DFT results

Calculations on ordered Cd0.5Zn0.5Te in #115 with HSE06@PBE yield a computed largest eigenvalue gap in the neighborhood of the Fermi level of 1.681 eV and a computed energy gap between occupied and unoccupied states of 1.681 eV.